DFT results

r²SCAN+rVV10 predicts that a shorted capacitor of tetragonal (P4mm) PbTiO3 (001) on SrO-ended SrRuO3(001) and under Pd(001) (17 cation planes thick, ending in TiO2, cubic perovskite SrRuO3 and fcc Pd strained to fit the film, abrupt single-domain model, polarized away from the top interface, planes counted from the interface that the polarization points away from) (remark: not checked against measurements) has a mean cation Bader charge q$_{Bader}$ in cation plane 13 of 2.31 e, a mean cation Bader charge q$_{Bader}$ in cation plane 14 of 1.43 e, a mean cation Bader charge q$_{Bader}$ in cation plane 15 of 2.30 e, a mean cation Bader charge q$_{Bader}$ in cation plane 16 of 1.43 e and a mean cation Bader charge q$_{Bader}$ in cation plane 17 of 2.27 e.